indium monophosphide (InP), (110) slab, 4.2 Å thick | PBE+D3(BJ) | calculated band gap: 1.85 eV; vs experiment: bulk InP (F-43m): band gap = 1.29 eV (298 K)